Compound & System & Functional & Remark & Energy relative to bulk rutile (P42/mnm) [meV per cation] & Energy of the parent bulk crystal relative to bulk rutile (P42/mnm) [meV per cation] \\
\hline
8-cation-layer unsupported (001) slab of anatase TiO$_2$ (space group I41/amd) & bare & PBEsol on r2SCAN+rVV10 geometries & not checked against measurements; these methods wrongly put other TiO2 phases below rutile & 181.0 & -63.4 \\